compound & symmetry & case & method & remark & strain along the (001) plane normal [%] \\
\hline
FeMnTi2 & P4/mmm & +2.25% biaxial strain in the (001) plane & PBE & - & -1.222 \\
Ni6FeMn & P4/mmm & +1.6% biaxial strain in the (001) plane & LDA & - & -1.922 \\
SnHfSr3O7 & I4mm & +0.75% biaxial strain in the (001) plane & PBEsol & - & -0.435 \\
CuO & P4_2/mmc & +0.5% biaxial strain in the (001) plane & LDA & - & -0.392 \\
SnAlPr & I4_1md & +3% biaxial strain in the (001) plane & PBE & - & -1.914 \\
ordered Hf0.5Zr0.5SiO4 & I-4m2 & -1.5% biaxial strain in the (001) plane & PBEsol & - & 1.025 \\
ordered K0.5Na1.5Ga3 & I4mm & -1.5% biaxial strain in the (001) plane & LDA & - & 0.674 \\
Li2FeTe2 & P-4m2 & +0.5% biaxial strain in the (001) plane & PBE & not the ground state & -0.471 \\
NiPtHf2Ge2 & P-4m2 & +1% biaxial strain in the (001) plane & PBE & - & -0.972 \\
alpha-cristobalite SiO2 & P4_12_12 & +1.2% biaxial strain in the (001) plane & PBE & - & 0.356 \\
AlTlNi6N2 & P4/mmm & +0.75% biaxial strain in the (001) plane & PBEsol & - & -0.756 \\
MnS & I-4m2 & -2.25% biaxial strain in the (001) plane & PBE & - & 3.066 \\
Co2Ni3Si10 & I4/mmm & -1.5% biaxial strain in the (001) plane & PBEsol & - & 1.765 \\
Ga2AgHf & P4/mmm & +3% biaxial strain in the (001) plane & r2SCAN & - & -2.985 \\
ordered InP0.5As0.5 & P-4m2 & +2.25% biaxial strain in the (001) plane & PBEsol & - & -2.537 \\
SnZnSb2 & I-42d & +2.4% biaxial strain in the (001) plane & PBEsol & - & -2.516 \\
LaFePtGe2 & I-4m2 & +3% biaxial strain in the (001) plane & PBE & - & -2.840 \\
TiSnPb2O6 & P4mm & -2% biaxial strain in the (001) plane & PBEsol & - & 4.173 \\
Li2SrTa2O7 & I4/mmm & +2.4% biaxial strain in the (001) plane & PBE & - & -2.762 \\
Al4Cu3Ti7 & P4mm & -2% biaxial strain in the (001) plane & PBE & - & 2.255 \\
Cd2Hf3Ca3C2 & P-4m2 & -3% biaxial strain in the (001) plane & r2SCAN & - & 2.692 \\
Sn5MgO6 & P4mm & -1.5% biaxial strain in the (001) plane & rev-vdW-DF2 & - & 1.541 \\
Cu3Te2 & P4mm & +4.5% biaxial strain in the (001) plane & PBEsol & - & -4.106 \\
CuPb2TeO6 & I4/m & +2% biaxial strain in the (001) plane & r2SCAN & - & -2.919 \\
AlAgCoTi & P4mm & -2.4% biaxial strain in the (001) plane & PBEsol & - & 3.742 \\
NiCoSi4 & P4/mmm & -3% biaxial strain in the (001) plane & PBEsol & - & 3.924 \\
tetragonal FeBiO3 & - & +2% biaxial strain in the (001) plane & rev-vdW-DF2 & - & -2.782 \\
ordered HgS0.5Se0.5 & P-4m2 & +1% biaxial strain in the (001) plane & PBE & - & -1.491 \\
TaTe4 & P4/mcc & -3.6% biaxial strain in the (001) plane & PBEsol & - & 1.042 \\
Cu2MnGaSe4 & I-4 & +0.8% biaxial strain in the (001) plane & PBE & - & -1.057 \\
La3Si2 & P4/mbm & -0.8% biaxial strain in the (001) plane & r2SCAN & - & 0.568 \\
Mg2CdZnO4 & P4/mmm & -1.5% biaxial strain in the (001) plane & PBEsol & - & 1.403 \\